DFT results

formula & system & theory & remark & quadrupole coupling C_Q of ¹⁷O [MHz] \\
\hline
am-InGaZnO4 & O atom (bonded to 3 In and 1 Ga at 1.87 to 2.47 Å), defect-free, quenched sample 5 & HSE06 on r2SCAN geometries & such values missed their lab check; a learned potential made the glass & 3.04 \\